Calculated properties

Calculations on YInO2Se (P2/m) (at 10 GPa) with DFT (PBE) yield a mean atomic volume of 17 Å³/atom.

With DFT (PBE), we obtain for calcium scandium tantalum oxide (Ca2ScTaO6) (Amm2, No. 38) a mean atomic volume of 13 Å³/atom.

With MACE-MPA-0 (machine-learned potential), we obtain for tin silicide (SnSi2) (I4/mmm, No. 139) a mean atomic volume of 20 Å³/atom.

With DFT (PBEsol), we obtain for Fe5Co3PtNi (Amm2) (-2% biaxial strain in the (001) plane) a mean atomic volume of 11 Å³/atom.

With PET-MAD-S 1.6 (machine-learned potential), we obtain for Ca2Si3C (R32) (+1.2% uniaxial strain along [1-100]) a mean atomic volume of 18 Å³/atom.

Calculations on Mn2AsBr (P3m1, No. 156) (under 1 GPa pressure) with DFT-LDA yield a mean atomic volume of 20 Å³/atom.

With DFT (PBE), we obtain for strontium titanium niobium oxide (Sr2TiNbO6) (P4/mmm, No. 123) a mean atomic volume of 13 Å³/atom.

With MACE-MPA-0 (machine-learned potential), we obtain for manganese bismuth oxide (Mn3BiO8) (R-3m, No. 166) a mean atomic volume of 13 Å³/atom.